DFT results

gas-phase reaction GaEt3(CO) → GaEt3 + CO / PBE0-D3(BJ) / Ga-C distance to the leaving ligand in the reactant 2.381 Å / total Wiberg-Mayer bond order to the leaving ligand 0.40 / relaxed force constant of the bond that breaks 11 N/m / Bader charge on the leaving ligand in the reactant 0.02 e / electronic dissociation energy to unrelaxed fragments 32 kJ/mol